formula, space group, theory, elastic stiffness C46 [GPa]
monoclinic bismuth magnesium fluoride BiMgF5, C2/c, DFT-r2SCAN, -13.3